Computed values

- WMo (space group Cmme), -0.8% biaxial strain in the (001) plane: r2SCAN (remark: doubtful) strain-induced change in total energy 3.067 meV atom⁻¹
- Zn₂GeSiN₄ (space group Pc, No. 7), -1% uniaxial strain parallel to [001]: PBEsol hole conductivity effective mass (directional harmonic mean) 0.699 mₑ, strain-induced change in total energy 1.025 meV atom⁻¹, uniaxial stress (+ tensile, − compressive) -2.883 GPa
- BaSrHfGeO₆ (space group F4̄3m, No. 216): PBEsol lowest q = 0 optical phonon frequency ν_opt (minus sign if imaginary) 77.92 1/cm
- PbTiO₃ (space group R3m, No. 160): GW (G₀W₀@PBE) calculated minimum direct energy gap 3.923 eV
- rhombohedral Bi, external pressure of 1.5 GPa: PBE unit-cell parameter a 4.550 Å, cell parameter along the c axis 11.77 Å, density 9.863 g/cm3, average distance from each atom to its closest neighbor 3.095 Å, distance from bismuth to the closest atom in its first coordination shell 3.095 Å, largest Bi–ligand distance in the first coordination shell 3.095 Å; vs measured: Bi (A7 (arsenic type), R-3m) at ambient pressure: a = 4.54, c = 11.84 Å; Bi (A7, R-3m) at ambient pressure: density 9.8 g/cm³ (293 K)
- CuPt-ordered Ga2AsSb (space group R3m): PBE+D3(BJ) (remark: doubtful) electronic DOS in a window of about ±0.2 eV centered on the Fermi energy 0.026 states/eV per atom
- HfZrS₄, two-dimensional crystal, -3% in-plane biaxial strain: PBE0@PBE IP 7.07 eV
- SiSn (space group P63mc): optB88-vdW C44 28.98 GPa, polycrystalline Poisson's ratio ν (Hill average) 0.231, calculated Vickers hardness (empirical relation) 5.485 GPa, longitudinal acoustic velocity (polycrystalline average) 4.868 km/s, transverse sound velocity v_t of the polycrystalline aggregate 2.880 km/s, Debye temperature Θ_D from the average sound velocity 313.4 K
- MoSSe (space group P3m1, No. 156), +1.5% (0001) biaxial strain, out-of-plane dimension fixed: GFN1-xTB (tight binding) (remark: doubtful: it relaxed to a cell whose proportions differ from the given one's by over 8%) hole conductivity effective mass (directional harmonic mean) 1.457 mₑ, strain-induced change in total energy 4.511 meV atom⁻¹, direction-averaged in-plane stress σ_ip (positive for tension) 2.470 GPa
- ScInO₃ (space group R3c, No. 161), -0.75% biaxial strain parallel to (101̄0): PBEsol V/N 12.1 A^3/atom
- BiSbSeTe₂ (space group C2/m, No. 12), C2/m-type order, 56% pairs of dissimilar atoms: PBE+D3(BJ) unit-cell parameter a 19.80 Å, cell length b 4.235 Å, cell parameter along the c axis 7.347 Å, density 7.224 g/cm3, average distance from each atom to its closest neighbor 2.991 Å, lattice parameter β (conventional cell) 97.08 °
- Bi₇Sb (space group R3m, No. 160), +2% uniaxial strain parallel to [0001]: PBE calculated band gap 0.00 eV